Simulation summary

r2SCAN meta-GGA gives an In atom (neighbours O at 2.11, 2.16, 2.32, 2.33 and 2.38 Å; H at 1.85 Å; nearest metal In at 3.28 Å; 1.85 Å from the defect) at interstitial H (charge -1; as H on metal; nearest metals In at 1.8 Å, In at 2.0 Å, In at 2.1 Å, Ga at 3.2 Å and In at 3.5 Å) in amorphous In-Ga oxide (In:Ga = 2:1) (remark: not checked against measurements; a learned potential made the glass; usually not the lowest form at this charge; without the cell's charged background, about 0.2 eV higher per unit of positive charge; with the core hole its sign may differ) a ΔE<sub>B</sub>(In 1s, initial state) with respect to the pristine-film In average of 0.35 eV and a defect-induced initial-state shift in the In 1s binding energy of the same atom of 0.43 eV.